DFT results

We ran r2SCAN meta-GGA on LiIr₃ (Imm2) and found that its magnetic moment per atom is 0.0 μB per atom. When Li₃LuI₆ (C2/m) is calculated with r²SCAN+rVV10, the E_f is -1.4 eV/atom. We ran PBEsol, quasi-harmonic to first order on half-Heusler NbIrSn and found that its orientationally averaged linear TEC α at T = 300 K (GGA-PBEsol) is 5.9 10⁻⁶/K, its DFT-PBEsol average linear TEC in the range 300–1000 K is 6.1 10⁻⁶/K and its thermodynamic Gruneisen parameter γth from PBEsol at T = 300 K is 1.66. We ran HSE06 hybrid DFT on ordered Cs₀.₅Rb₀.₅ClF (I4mm) and found that its calculated band gap is 4.7 eV. We ran r²SCAN+rVV10 with independent particles and G0W0's gap, at 355 nm on Ba5H2O2I4 (Cmcm) (gap: G0W0, wavelength: 355, thickness: 500) and found that its real part of the refractive index at 355 nm (provided the direct gap exceeds the photon energy) is 2.04 and its refractive-index anisotropy Δn at 355 nm (when below the direct energy gap) is 0.018. As measured, CsHF2 (I4/mcm) has a formation enthalpy of -2.342 eV/atom (298.15 K). When CsHF₂ (Immm) is calculated with r2SCAN meta-GGA, the E_f is -2.4 eV/atom. When ordered MnSe₀.₂₅S₀.₇₅ (P4/mmm) is calculated with r²SCAN+rVV10, the maximum on-site magnetic moment is 4.30 μ_B, the volume magnetization μ0M is 0.00 T and the E(lowest non-FM order) − E(FM) is -113 meV per magnetic atom. When TiP (P6₃/mmc) is calculated with phonons alone in PBEsol, at 300 K, the electronic mean free path ℓ at T = 300 K is 10.3 nm. We ran a relaxation time of 10 fs in r²SCAN on K2PdBr6 (Fm-3m) (temperature: 300, doping: 20) and found that its peak thermoelectric power factor (PF) for electrons at 300 K with a constant relaxation time of 10 fs is 7.4 μW/(cm K²) and its maximum p-type power factor at 300 K (τ = 10 fs) is 29.9 μW/(cm K²). We ran r²SCAN, Reuss's bound at 300 K on La₂Rh₃Si₅ (Ibam) and found that its r2SCAN-calculated K_Reuss at 300 K is 136.2 GPa. We ran r2SCAN meta-GGA on CaScO₂ (I4₁/amd) and found that its average interband ε2 from 800 to 2500 nm is 3.6, its volume-normalized absorption cross-section of a small spherical particle in water, averaged over λ = 700–1350 nm is 7.8 μm² per μm³ and its volume-normalized absorption cross-section of a small spherical particle in water, averaged over λ = 400–700 nm is 59.1 μm² per μm³. When Ag₂GeWO₆ (R3) is calculated with at 0 K, r²SCAN, the maximum clamped Pockels coefficient r^S is 5.06 pm/V, the clamped Pockels figure of merit n³r maximised over direction is 63.4 pm/V and the largest clamped electro-optic figure of merit n³r/ε with ε along the field is 3.32 pm/V. We ran r2SCAN meta-GGA on LuNiSi₂P (Cmmm) and found that its spin polarization P of the electric current (P < 0 for minority spin) is 0.0 %, its minimum plasma frequency over all directions is 2.85 eV, its plasma frequency maximized over polarization directions is 6.03 eV, its ρ × λ is 20.5 10⁻¹⁶ Ω m², its best-axis ρλ product is 14.1 10⁻¹⁶ Ω m² and its ρλ figure of merit along the least favorable axis is 45.7 10⁻¹⁶ Ω m². When Sr₂Cu₃O₅ (Cmmm) is calculated with r²SCAN, from the optical spectrum, the Drude plasma energy ħω_p is 3.32 eV. We ran r2SCAN meta-GGA on ZrNb2O6F2 (Cmm2) and found that its calculated minimum direct band gap is 3.63 eV. We ran r²SCAN+rVV10 on Tl₂HgSnTe₄ (I4̄2m) and found that its E_f is -0.3 eV/atom. When LaIO₄ (Pc) is calculated with r²SCAN+D4, the volume per atom is 15 Å^3/atom. We ran DFT (PBEsol) on ThNTe (P4/nmm) and found that its crystal density is 9.00 g/cm³ and its N(EF) is 0.26 per eV per atom. When ordered InSe₀.₅S₀.₅ (R3m) is calculated with HSE06 hybrid DFT, the calculated band gap is 1.4 eV. When Na2NiSe2 (Cmc21) is calculated with r2SCAN meta-GGA, the E_f is -0.9 eV/atom. We ran at 0 K, r²SCAN on KAg₂VO₄ (I4̄2m) and found that its maximum clamped Pockels coefficient r^S is 5.97 pm/V, its clamped Pockels figure of merit n³r maximised over direction is 56.5 pm/V and its largest clamped electro-optic figure of merit n³r/ε with ε along the field is 4.20 pm/V. We ran DFT (PBEsol) on Li₂MgAl₃ (I4₁/amd) and found that its calculated band gap is 0.0 eV. We ran r²SCAN+rVV10 on Na₂MgSnTe₄ (I4̄2m) and found that its magnetic moment per atom is 0.0 μB per atom. When Ti₅N₄H (R3̄m) is calculated with r2SCAN meta-GGA, the superconducting gap variation over the Fermi surface (r2SCAN) is 33 %, the clean-limit coherence length (r2SCAN) is 10 nm, the clean-limit London penetration depth is 74 nm, the r2SCAN product λ⟨ω²⟩ of EPC constant and mean square phonon frequency is 1838 meV² and the logarithmic moment ω_log of the Eliashberg spectral function at the r2SCAN level is 35.5 meV. When PbZr(AsO₄)₂ (I4̄) is calculated with HSE06 hybrid DFT, the calculated band gap is 3.5 eV. When UMoB₄ (P6/mmm) is calculated with DFT (PBE), the magnetic moment per atom is 0.0 μB per atom. We ran PBEsol, harmonic on Tb₃Fe₂N₅ (Immm) and found that its lowest Γ-point optical phonon frequency (PBEsol, negative if imaginary) is 80 cm⁻¹, its highest zone-centre vibrational frequency in PBEsol neglecting LO–TO splitting is 700 cm⁻¹, its minimum phonon wavenumber over wave vectors that double the unit cell (DFT-PBEsol, negative when imaginary) is 52 cm⁻¹, its PBEsol frequency of the most unstable phonon mode (negative, or 0 if no mode is unstable) is 0 cm⁻¹, its ω_max (PBEsol phonons) is 839 cm⁻¹ and its average phonon frequency (PBEsol) is 335 cm⁻¹. When SrMnAsF (P4/nmm) is calculated with r2SCAN meta-GGA, the calculated band gap is 1.1 eV. We ran r2SCAN meta-GGA on NdZnSbO (P4/nmm) and found that its E_f is -1.9 eV/atom. We ran r2SCAN meta-GGA on MgNi₂Ga (Fm3̄m) and found that its integrated solar absorptance A_sol of an optically flat surface is 39 %, its −ε′/ε″ (800 nm) is 0.65, its optical reflectance for 800 nm light is 62 %, its visible light transmission (VLT) at 10 nm film thickness is 42 % and its difference in reflectivity between polarization directions at a wavelength of 800 nm is 0 points. When RbErO₂ (R3̄m) is calculated with DFT (PBEsol), the PBEsol (∂P/∂T)_V at 300 K is 3.49 MPa/K. We ran HSE06 hybrid DFT on cubic LaH₃ and found that its volume per atom is 11 Å^3/atom.